Computed values

DFT-r2SCAN predicts that a neutral Co monovacancy (VCo) in SnCoMn2 (Imm2) (Co-rich regime) has a ΔEf without atomic relaxation of 0.64 eV and a change in net magnetic moment of 1.2 μ_B.
DFT-r2SCAN gives the (010) surface of Mg2SnGeN4 (Pmn21) (ending in Mg2N2 over SnGeN) a Δz of surface N (positive away from the slab center) of -0.02 angstrom and a Δz of surface Mg (positive away from the slab center) of -0.20 angstrom.
DFT-HSE06 gives Cl replacing O (ClO) in ZrO2 (P42/nmc) (remark: further charges may be stable) a transition level ε(+/0) measured from the VBM of 5.35 eV and a transition level ε(+/0) measured down from the CBM of 0.36 eV.
DFT-r2SCAN predicts that a (101) slab of RhSbO4 (I41md) (top layer O, then RhO2, from the bulk band edges) has a valence band maximum below the vacuum level of 6.9 eV.